DFT results

According to HSE06 + SOC, the GaAs₁₋ₓSbₓ (x = 0.1875)/MgS interface, pseudomorphic on GaAs(110) (remark: this method failed a lab check: barrier for electrons) has a ΔEc (MgS relative to GaAs₀.₈₁₂₅Sb₀.₁₈₇₅) of 0.492 eV.
According to r2SCAN, Hf₃TaN in Pm3̄m has a −ΔE for reaction with Mg(s) of 0.00 eV per Mg atom and a weight gain in the first step of magnesium uptake of 0.0 %.